fluorinated α-Al2O3(0001), with 15.3 bridging F per nm², after replacing 2.9 O per nm² by 2 F each, 1.37 nm² cell by r2SCAN+rVV10 (remark: a rebuilt layer, which a real surface needn't reach; from a provisional projection) => mean ICOHP of the intact back bonds to F before the modification (lifted surface Al bonded to 2 F of the added atoms) -5.74 eV, mean ICOHP of the intact back bonds to F after the modification (lifted surface Al bonded to 2 F of the added atoms) -5.18 eV